Computed values

TiNiCuSi2 (I-4m2) by MACE-MPA-0 (machine-learned potential) -> G_Hill 63.66 GPa, isotropic Young's modulus in the Voigt–Reuss–Hill (VRH) scheme 167.4 GPa, second-order elastic constant C11 187.2 GPa, second-order elastic constant C12 121.3 GPa, second-order elastic constant C13 117.7 GPa, second-order elastic constant C33 290.1 GPa